Calculations on the Si(SH)$_2$⁺ + SH + 2e⁻ channel in electron ionization of gas-phase Si(SH)$_3$ with B2GP-PLYP-D3(BJ)//ωB97X-D3(BJ) (remark: not checked against measurements) yield a thermochemical threshold E$_{th}$(0 K) of 10.54 eV.
With rev-vdW-DF2, we obtain for the reaction BH$_3$* + Cl* → BH$_2$* + HCl* on Mo(110) precovered with 5.3 Cl per nm² (1.12 nm² surface supercell) (remark: the layer rearranges into a higher form than its reference, and a lower one may exist) a B-H bond length in the transition state (breaking bond) of 1.77 Å, a d(H–Cl) at the transition state for the incipient bond of 1.40 Å, an imaginary frequency of the transition state (magnitude, rigid slab) of 377 cm^-1, a net QTAIM charge on the adsorbate in the transition state of -0.82 e and a ΔE$_{ZPE}$‡ for the forward reaction of -0.10 eV.
Calculations on perovskite-phase SrHfO$_3$ with 1 yttrium and 1 tantalum co-substituted for hafnium in every 8 formula units (lowest-energy configuration found, zero stress, space group P$\bar{1}$, pseudocubic axes with a ≤ b ≤ c) with PBEsol on r²SCAN+rVV10 geometries (remark: not checked against measurements) yield an average BEC of O along a of -2.73 e, a mean O BEC along b of -2.73 e and a mean Born effective charge Z*$_{cc}$ of O of -2.74 e.
Calculations on AlNb$_2$C MAX phase (P6$_3$/mmc) (single-crystalline, specularity parameter p = 0, average over crystal orientations) with r²SCAN + a Boltzmann size-effect model (remark: not checked against measurements; its bulk resistivity comes from a calculation that missed its lab check) yield a resistivity of a 5 nm wide square wire at 295 K of 74.2 μΩ·cm, a resistivity of a 10 nm wide square wire at 295 K of 50.4 μΩ·cm, a resistivity of a 20 nm wide square wire at 295 K of 38.5 μΩ·cm and a resistivity of a 50 nm wide square wire at 295 K of 31.6 μΩ·cm.
Calculations on an In atom (with a share of the trapped electrons; neighbours O at 2.15, 2.17, 2.51 and 2.52 Å; nearest metal In at 3.09 Å; 1.71 Å from the defect) at an O vacancy (charge 0; the missing O was bonded to 3 In; nearest metals In at 1.7 Å, In at 2.1 Å, In at 2.3 Å, In at 3.3 Å and In at 4.0 Å) in amorphous In$_2$O$_3$ (a-In$_2$O$_3$) with DFT (r2SCAN) (remark: such values missed their lab check, which had only other elements; a learned potential made the glass; the structure isn't a minimum in HSE06; it may ionize in a larger cell; the sign means little, as η is near 1) yield a ¹¹⁵In nuclear quadrupole coupling constant (C_Q) of -267 MHz and a η (EFG) of 0.92.
Calculations on gaseous ZnF2 (name: zinc difluoride) with B2GP-PLYP-D3(BJ)//ωB97X-D3(BJ) (remark: not checked against measurements) yield an AIE of 13.71 eV, a vertical first electron affinity of 0.30 eV, an adiabatic electron affinity EA_ad of 0.90 eV and an E(neutral) − E(anion) at the anion's equilibrium geometry of 2.14 eV.
Calculations on the reaction Ga(CH3)3(g) + H* → Ga(CH3)2* + CH4(g) (exchange with a surface group; the molecule's C atom bonds to the surface group's H atom, and the rest of the molecule stays on the surface) at a surface N adatom on GaN(0001) 2×2 (N adatoms, H-covered) (surface cell area 1.05 nm²) with HSE06-D3(BJ)//r²SCAN+rVV10 (remark: not checked against measurements; a lower path may exist) yield a transition state energy with respect to the isolated reactants of 0.45 eV and an E$_b$,rev referenced to the adsorbed products of 1.72 eV.
Calculations on the point defect Br$_{\mathrm{O}}$ in rutile (TiO$_2$) with hybrid DFT (HSE06) yield a minimum Br–Ti interatomic distance in charge state +1 of 2.39 Å, a Br displacement from the ideal lattice site, charge state +1 of 0.34 Å, a minimum Br–Ti interatomic distance in charge state 0 of 2.39 Å and a Br displacement from the ideal lattice site, charge state 0 of 0.35 Å.
Calculations on the RhH(PF$_3$)$_3$* fragmentation step giving RhH(PF$_3$)$_2$* + PF$_3$* on a RhAl(110) slab with an Al/Rh mixed termination with rev-vdW-DF2 (remark: this method puts whole depositions too far uphill) yield a reaction energy E$_{rxn}$, non-interacting separate adsorbates of -0.69 eV.
Calculations on the point defect Ta$_{\mathrm{i}}$ in beta-Si$_3$N$_4$ (ground-state structure at each charge state q) with DFT (r2SCAN) (remark: not checked against measurements) yield a ΔV$_{rel}$ (q = +2, E$_F$ = E$_V$) of 4.1 Å³ and a relaxation volume of the defect with charge +2, electron chemical potential at the CBM of 8.7 Å³.
With PBEsol ΔSCF on r²SCAN+rVV10 geometries, we obtain for a Cl atom (in Cl3H2HfO3Si; bonded to Hf; one of 3 alike) of the adsorbed product of the step Si-O-H* + HfCl4 → Si-O-HfCl3* + HCl (earlier: SiCl4 binds at O-H and loses Cl as HCl, then H2O replaces the grafted group's Cl with OH, releasing HCl (three times)) on (101) face of alpha-cristobalite SiO$_2$ carrying 4.9 hydroxyls per square nanometre as single silanols (areal coverage of 0.61 per square nanometer) (remark: its lab check passed, but had no case like this; the product may have lower forms) a Cl 2p3/2 binding energy (referenced to the vacuum level of the adsorbate-free surface, calibrated to one measured line) of 204.55 eV.
Calculations on Ru on Hf's site in monoclinic HfO2 (P21/c) (net spin 2 μB at charge 0 and 1 μB at charge -1) with HISS (remark: such barriers missed their lab check, and real ones can be far lower) yield a non-radiative electron-capture barrier by Marcus theory, starting from charge state 0 of 1.73 eV.